Calculated properties

Task: estimate the HSE06 ΔSCF on r2SCAN+rVV10 geometries result for a surface In atom (bonded to 3 As, and to O of the adsorbate; 0.2 Å below the adsorbate-free surface's top heavy atom) beside the adsorbed product of the step H2O → OH* + H* (H2O dissociates at a bond to H) on pristine InAs(110) (at a coverage of 0.64/nm²) (remark: its lab check passed, but had no case like this; its calibration, in a metal, may not carry over; the product may have lower forms).
Answer: In 3d5/2 core-level binding energy (CLBE, from the surface's pre-adsorption vacuum level, aligned to one measured peak) 448.72 eV

Task: estimate the PBEsol ΔSCF on r2SCAN+rVV10 geometries result for an In atom (bonded to 3 Cl) of intact adsorbed InCl3 on pristine TiN(100) (at a coverage of 0.86/nm²) (remark: its lab check passed, but had no case like this; partly dissociated, with a bond stretched by over 18%; its calibration, in a metal, may not carry over; a charge-transfer final state, so the main line may lie higher).
Answer: binding energy of the In 3d5/2 photoemission line (zero at the Fermi level, calibrated using one measured line) 445.03 eV

Q: What does r2SCAN ΔSCF on r2SCAN+rVV10 geometries give for a surface In atom (bonded to 5 O, and to N of the adsorbate; 1.1 Å below the adsorbate-free surface's top heavy atom; one of 2 alike) beside the adsorbed product of the step O-H* + Sn(NMe2)4 → O-Sn(NMe2)3* + HNMe2 on hydroxylated cubic bixbyite In2O3(111) (3.4 bridging OH/nm²) (at a coverage of 0.56/nm²) (remark: its lab check passed, but had no case like this; its calibration, in a metal, may not carry over; the product may have lower forms)?
A: The In 3d5/2 core-level binding energy (CLBE, from the surface's pre-adsorption vacuum level, aligned to one measured peak) is 448.16 eV.

Q: What does HSE06 ΔSCF on r2SCAN+rVV10 geometries give for a surface In atom (bonded to 3 P, and to Cl of the adsorbate; 0.5 Å below the adsorbate-free surface's top heavy atom) beside intact adsorbed SiMe3Cl on pristine InP(110) (at a coverage of 0.68/nm²) (remark: its lab check passed, but had no case like this; its calibration, in a metal, may not carry over)?
A: The In 3d5/2 core-level binding energy (CLBE, from the surface's pre-adsorption vacuum level, aligned to one measured peak) is 449.44 eV.

Task: estimate the r2SCAN ΔSCF on r2SCAN+rVV10 geometries result for an In atom (bonded to Cl, and to Si of the surface) of intact adsorbed InCl3 on clean NiSi(010) surface (indexed in Pnma with b as the shortest axis) (at a coverage of 0.89/nm²) (remark: its lab check passed, but had no case like this; the thin slab distorts; the surface is metastable, as it has a lower form; partly dissociated, with a bond stretched by over 18%; its calibration, in a metal, may not carry over; at best metastable, as a reacted form is lower).
Answer: binding energy of the In 3d5/2 photoemission line (zero at the Fermi level, calibrated using one measured line) 444.42 eV

Q: What does PBEsol ΔSCF on r2SCAN+rVV10 geometries give for an In atom (in C2H6In; bonded to 2 C, and to 2 O of the surface) of the adsorbed product of the step InMe3 → InMe2* + Me* on clean wz-ZnO(10-10) surface (at a coverage of 0.75/nm²) (remark: its lab check passed, but had no case like this; its calibration, in a metal, may not carry over; the product may have lower forms)?
A: The In 3d5/2 core-level binding energy (CLBE, from the surface's pre-adsorption vacuum level, aligned to one measured peak) is 449.88 eV.